First-principles data

[r2SCAN on r2SCAN+rVV10 geometries] a free-standing (101) film of 6 cation layers cut from rutile (P42/mnm) SnO2, with 1 × (O replaced by NH) on each face per 27 Å² cell (remark: not checked against measurements; sensitive to the arrangement of H): magnitude of the vacuum potential step across the slab = 0.00 eV
[DFT-PBEsol] (Ga, Sb) co-doped TiO2 in the α-PbO2 structure (1 Ga and 1 Sb on Ti sites per 8 f.u.), energetically preferred among sampled configurations, mechanically free (remark: the same calculation in r2SCAN+rVV10 missed its lab check; these methods wrongly put other TiO2 phases below rutile; the α-PbO2-type cell's phonons weren't tested): E − E_rutile = -12.7 meV per formula unit
[optB86b-vdW] bilayer of GaSe-type Ga2SSe (Se-Ga-Ga-S from the bottom) on H-MoTe2 sliding from AbA BccB to AbA CaaC stacking, registry given bottom first, anions in caps, strained to a shared lattice constant a (remark: not checked against measurements; sensitive to the choice of valence shells): interlayer binding energy (in AbA BccB stacking) = 21.82 meV/Å², sliding barrier (out of AbA BccB stacking) = 19.74 meV per unit cell, sliding barrier per area (out of AbA BccB stacking) = 1.762 meV/Å², sliding barrier (out of AbA CaaC stacking) = 11.25 meV per unit cell, peak interlayer shear stress (out of AbA BccB stacking) = 397 MPa
[r2SCAN+rVV10] atomic H adsorbed on bare Si(100), with buckled dimers (p(2×2)), coverage 0.85 per nm²: adsorbate charge state from Bader charge analysis (net charge, electron gain negative) = -0.66 e, shift in the local vacuum level above the surface upon adsorption = -0.08 eV, modulus of the adsorbate's Hirshfeld-projected spin magnetic moment = 0.00 Bohr magnetons
[transition-state theory on r2SCAN+rVV10] β-Si3N4(0001) with 6.0 OH and 6.0 NH per nm², carrying the product of O-H* + MoO2(acac)2 → O-MoO2(acac)* + Hacac, H2 adsorbed, surface cell area 1.50 nm², p = 10 Pa (remark: not checked against measurements; the slab has a lower form): log10 θ_mol,eq (fractional, non-reactive) at 250 °C = -7.4
[ωB97X-D3(BJ)] gaseous SiOCl2, name: dichlorooxosilicon: Si Hirshfeld charge = 0.53 e, O Hirshfeld charge = -0.45 e, q_Hirshfeld per Cl atom = -0.04 e
[HSE06 on r2SCAN geometries] amorphous phase of In-Ga-Zn-O with 5:1:3 cation stoichiometry, O atom (bonded to 1 In, 1 Ga and 2 Zn; 3.41 Å from the defect) at an O vacancy (charge 0; the missing O was bonded to 3 In and 1 Ga; nearest metals In at 2.0 Å, In at 2.1 Å, In at 2.3 Å, Ga at 2.6 Å and In at 3.5 Å) (remark: such values missed their lab check; a learned potential made the glass; it may ionize in a larger cell): C_Q (e²qQ/h) of ¹⁷O = 3.54 MHz
[scalar-relativistic Hartree-Fock] isolated system of one neutral manganese atom and one neutral nickel atom, head-on impact, CM-frame energies, lowest electronic state obtained (remark: not checked against measurements): turning-point distance for a collision energy of 3 eV = 1.995 Å, turning-point distance for a collision energy of 10 eV = 1.564 Å, turning-point distance for a collision energy of 30 eV = 1.235 Å, turning-point distance for a collision energy of 100 eV = 0.936 Å, turning-point distance for a collision energy of 300 eV = 0.714 Å, turning-point distance for a collision energy of 1000 eV = 0.519 Å
[r2SCAN on HSE06 geometries] wurtzite gallium mononitride (P63mc, No. 186), vacancy–Mg complex (VGa–MgGa), charge -1, spin 3/2, about C1 symmetry, nucleus: Ga with 4 N at 1.93 to 1.95 Å, 5.15 Å from the atom with the most spin (remark: the sign means little, as η is near 1): ⁶⁹Ga quadrupole coupling constant = -8.34 MHz
[DFT-r2SCAN] amorphous phase of In-Ga-Zn-O with 3:1:1 cation stoichiometry, In atom (neighbours O at 2.02, 2.07, 2.10 and 2.10 Å; nearest metal Ga at 3.13 Å; 2.7 Å from the defect) at an O vacancy (charge +2; the missing O was bonded to 3 In; nearest metals In at 2.6 Å, In at 2.6 Å, In at 2.7 Å, In at 3.1 Å and In at 3.5 Å) (remark: such values missed their lab check, which had only other elements; a learned potential made the glass): ¹¹⁵In NQCC (C_Q) = 645 MHz, ηQ = 0.32
[ωB97M-V with measured sublimation enthalpies and rev-vdW-DF2's formation energy of the solid] reaction 8 AlH3(N(CH3)3)(g) + RuCl2(CO)3(g) → RuAl6(s) + 2 AlCl(g) + 8 N(CH3)3(g) + 3 CO(g) + 12 H2(g) (remark: this method missed its lab check): 298 K reaction enthalpy = 0.42 eV
[transition-state theory on optB88-vdW//r2SCAN+rVV10] a-Si2N2O surface with 1.7 NH2 nm⁻², 3.4 OH nm⁻² and 3.4 NH nm⁻², reaction GeH4 → GeH3* + H* (with the H going to the surface's N or O, opening one of the surface's Si-N bonds), surface cell area 1.18 nm², p = 10 Pa (remark: r2SCAN+rVV10 missed its lab check on sticking probabilities; an unconfirmed saddle; its edge-sharing tetrahedra may be unusually reactive; one patch of a glass that a learned potential made; the product can fall back, so it assumes a further step that takes 1 s; the slab has a lower form; with estimated vibrations): log10(net TOF / s⁻¹) at 150 °C, without competing reactions = -15.4, log10(net TOF / s⁻¹) at 250 °C, without competing reactions = -12.2, log10(net TOF / s⁻¹) at 350 °C, without competing reactions = -10.8, log10(net TOF / s⁻¹) at 450 °C, without competing reactions = -11.0
[r2SCAN+rVV10] free-standing (001) slab of polar orthorhombic (Pca21) HfO2 with 8 cation layers, c as the polar axis, 1×2 slab, 1 O²⁻ removed from the negative side and placed on the positive side in each 52 Å² cell (remark: not checked against measurements; the k-mesh can miss a band edge): electron affinity χ of the positively poled surface, referenced to the bulk conduction band minimum = 2.66 eV, bulk-based EA of the negatively polarized surface = 2.66 eV
[r2SCAN+rVV10 on rev-vdW-DF2 geometries] hydroxylated α-Al2O3(0001) (15.3 bridging OH/nm²), ordered monolayer of the silanetriol C4H12O3Si (O-H* + R-Si(OH)3 → O-Si(OH)2R* + H2O, R = butyl), areal density 5.11 nm⁻², 1-molecule supercell (remark: this kind of calculation missed its lab check; such changes were mostly too negative; the silanes aren't cross-linked): change in work function after coating, taken as the vacuum-level step with band bending neglected = 1.02 eV
[DFT-r2SCAN] tetragonal lead(II) titanate, Co interstitial defect (Co_i) (remark: a lower state may be missing): number of singly occupied orbitals in the +3 charge state = 2, number of singly occupied orbitals in the +2 charge state = 1, number of singly occupied orbitals in the +1 charge state = 0.0, Co local moment for q = +3 (PAW sphere) = 1.69 Bohr magnetons, Co local moment for q = +2 (PAW sphere) = 0.99 Bohr magnetons
[harmonic transition-state theory on r2SCAN+rVV10//rev-vdW-DF2] the reaction Ni(Me-amd)2* → Ni(CH3NC(CH3)NCH2)(Me-amd)* + H* on Ni-terminated δ-Ni2Si(100) (axes b < a < c), Me-amd: N,N'-dimethylacetamidinate (remark: the same calculation in rev-vdW-DF2 missed its lab check on barriers): log10 of the forward rate constant in s⁻¹ at 200 °C = 5.9, log10 of the forward rate constant in s⁻¹ at 300 °C = 7.1, log10 of the forward rate constant in s⁻¹ at 400 °C = 8.0, base-10 logarithm of the per-site reverse rate constant in s⁻¹ at 300 °C and unit coverages = 5.9, log10 of the fraction of gas-phase collisions with the surface that lead to reaction at 300 °C = 0.0
[r2SCAN with HSE06 band edges] monoclinic ZrO2 (P21/c), interstitial Cu (remark: a lower state may be missing; less sure for a partly filled d or f shell; the host's gap may be too narrow): charge-state transition level (2+/3+) referenced to the VBM = 1.11 eV, charge-state transition level (2+/3+) under the CBM = 4.09 eV, charge-state transition level (+/2+) referenced to the VBM = 2.37 eV, charge-state transition level (+/2+) under the CBM = 2.84 eV, charge-state transition level (-/+) referenced to the VBM = 4.50 eV, charge-state transition level (-/+) under the CBM = 0.70 eV
[r2SCAN-D4//ωB97X-D3(BJ)] Cl⁻ production by DEA to gas-phase RuCl2Br with RuClBr as the neutral fragment (remark: not checked against measurements): thermochemical threshold Eth(0 K) = -0.70 eV
[rev-vdW-DF2//r2SCAN+rVV10] α-cristobalite SiO2(101) with 4.9 single silanols per nm², reaction O-H* + AlMe3 → O-AlMe2* + CH4 (first ligand exchange), 1.63 nm² cell (remark: r2SCAN+rVV10 missed its lab check on barriers): Ea (relative to the adsorbed state) = 0.47 eV, ΔE‡ measured from the infinitely separated reactants = -0.46 eV, barrier for the back reaction of the adsorbed products = 1.97 eV
[ωB97M-V//ωB97X-D3(BJ)] gaseous MoCl2(CO)⁻, quartet, anion of: carbonyldichloromolybdenum: electronic energy of the S = 1/2 state relative to the S = 3/2 state = 0.22 eV
[r2SCAN+rVV10] pristine TiN(100) surface, reaction HfCl3* → HfCl2* + Cl* (further dissociation; following HfCl4 → HfCl3* + Cl*; the grafted Hf is bonded to one N of the surface), in-plane supercell area 1.16 nm² (remark: not checked against measurements; a lower path may exist; its electronic state is in doubt): forward reaction barrier, Ea,fwd = 1.06 eV
[PBEsol + transition-state theory with r2SCAN vibrations] nickel disilicide (NiSi2) (Fm-3m, No. 225), 0.2 at.% Ni-rich (remark: the same calculation in r2SCAN missed its lab check on diffusion in compounds; which defect holds an off-stoichiometry is unsure; leaves out a mechanism that could be faster): activation energy for net-transport (not tracer) diffusion of Ni at 300 °C = 2.11 eV, log₁₀ of the Ni diffusivity for net mass transport (not the tracer diffusivity) in cm²/s at 100 °C = -33.9, log₁₀ of the Ni diffusivity for net mass transport (not the tracer diffusivity) in cm²/s at 300 °C = -24.0, log₁₀ of the Ni diffusivity for net mass transport (not the tracer diffusivity) in cm²/s at 400 °C = -21.2
[scalar-relativistic CCSD(T)] isolated system of one neutral aluminum atom and one neutral chlorine atom, head-on impact, CM-frame energies, lowest electronic state obtained (remark: not checked against measurements): turning-point distance for a collision energy of 1000 eV = 0.4134 Å, turning-point distance for a collision energy of 3000 eV = 0.2492 Å
[HSE06+rVV10 on r2SCAN+rVV10 geometries] isolated V atom on substrate-free 1T-HfS2 single layer with a cross-layer S vacancy pair on nearest-neighbour top and bottom sites, initial adsorption site, periodic layer of 46 atoms per supercell (remark: the spin state depends on the k-mesh): energy of the highest occupied state referenced to the atom-side vacuum level = -4.96 eV, energy of the lowest unoccupied state referenced to the atom-side vacuum level = -4.64 eV